DFT results

HfGeO4 [Pc] was studied in DFT (LDA), where its mean distance from the Ge site to its 7 nearest neighbours equals 2.077 Å.